First-principles data

SCAN+rVV10 gives a neutral Fe antisite on the Ge site in tetragonal ordered Fe3Ge0.5Si0.5 [#123] (pure-element reservoirs, 32-atom supercell) (remark: doubtful: it includes the strain energy of another functional's geometry) a ΔE_f of 1.00 eV.